Simulation summary

compound	symmetry	system	functional	average nearest-neighbor outward relaxation at the defect site [Å]	displacement d$_{max}$ of the most displaced host atom [Å]
YMn4Al8	I4/mmm	neutral Y_Al (12-fold site), periodic cell with 26 atoms	r²SCAN	0.101	0.194